First-principles data

ZrSnO4 in Cmmm, at 8 GPa by LDA → calculated minimum direct band gap 2.340 eV